Simulation summary

Task: estimate the r²SCAN+rVV10 result for rhombohedral Na4CoGa3O8 (space group R-3m).
Answer: density 5.13 g/cm³, energy above competing phases 8 meV/atom and cohesive energy 4.56 eV/atom